Computed values

| Crystal | Symmetry | System | Theory | out-of-plane strain ε⊥ for the (001) orientation [%] |
|---|---|---|---|---|
| TiTa4Fe5 | P4/mmm | (001) plane strained biaxially by +2.4% | DFT-PBEsol | -2.336 |